orthorhombic InS (space group Pnnm), Bi substituting for In, 25% Bi / PBEsol / length of lattice vector a: 4.482 angstrom / b: 11.19 angstrom / c-axis length: 3.925 angstrom / mean dopant-site bond length (CN = 4): 2.813 angstrom / volumetric strain based on volume per atom: 4.136 %
orthorhombic ordered In$_{0.2}$Ga$_{0.2}$Al$_{0.6}$Sb(010) slab (space group Imm2, no. 44), 6.6 Å film / HSE06 / CBM depth below vacuum: 4.62 eV
monoclinic F$_8$Ni$_2$Pt(001) slab (space group C2/m, no. 12), 8.3 Å film / r2SCAN+rVV10 (remark: not the ground state) / ionization energy: 7.46 eV
monoclinic BaS$_4$Sn$_3$ (space group Pm, no. 6), Al atom occupying a Sn lattice site (site 3 of 3), 1 in 12 / r2SCAN / length of lattice vector a: 4.565 angstrom / b: 4.055 angstrom / c-axis length: 11.57 angstrom / mean dopant-site bond length (CN = 3): 2.293 angstrom / volumetric strain based on volume per atom: -1.088 %
tetragonal Mo$_3$Ta$_2$(101) slab (space group P4/mmm, no. 123), 12.5 Å film / optB88-vdW / E$_{vac}$ − E$_F$: 3.60 eV
MnFe4Co (space group P3m1), (11-20) surface, 7.3 Å film / GAM (remark: doubtful: it includes the strain energy of another functional's geometry) / surface energy per unit area: 1.12 J m⁻²
monoclinic FeNa$_2$O$_4$Tl (space group P2/m, no. 10), Al atom occupying a Tl lattice site, 1 in 4 / PBEsol / total spin magnetic moment of the cell: 0.000 μB / largest single-site spin moment (m$_{max}$): 3.776 μB
hexagonal Al$_3$FeTi$_2$(10$\bar{1}$0) slab (space group P6$_3$/mmc, no. 194), 4.4 Å film / MACE-MPA-0 (machine-learned potential) / surface energy per unit area: 1.60 J m⁻²
orthorhombic Cu$_2$HgSe$_2$SiTe$_2$(110) slab (space group Fmm2, no. 42), 14.8 Å film / HSE06 (remark: doubtful: this k-mesh is coarse for a metal) / E$_{vac}$ − E$_F$: 5.59 eV
La2SeF2Cl2 (space group R-3m) / HSE06+D3 / computed E$_g$^dir: 3.736 eV / orientationally averaged effective hole mass (harmonic average): 0.899 mₑ
tetragonal HfMn$_2$Pt$_9$ (space group P4/mmm, no. 123) / r2SCAN / length of lattice vector a: 3.948 angstrom / c-axis length: 11.81 angstrom
Rb2K2BeAs2 (space group R-3m), (11-20) surface, 8.5 Å film / PET-OMAD-S (machine-learned potential) / surface energy per unit area: 0.29 J m⁻²
monoclinic Au$_2$CoPdSn$_4$(010) slab (space group C2/m, no. 12), 8.3 Å film / r2SCAN / E$_{vac}$ − E$_F$: 4.55 eV
orthorhombic AlGaS$_3$ (space group Cmc2$_1$, no. 36) / HSE06+D3(BJ) / computed maximum gap around the Fermi energy: 3.503 eV / computed electronic gap between occupied and empty levels: 3.503 eV
rhombohedral ordered Hg$_{0.2}$Zn$_{0.8}$Se$_{0.2}$Te$_{0.8}$(11$\bar{2}$0) slab (space group R3m, no. 160), 6.4 Å film / PBEsol / CBM depth below vacuum: 3.74 eV
TiVN (space group P4/nmm) / SevenNet-l3i5 (machine-learned potential) / volume: 11.1 A^3/atom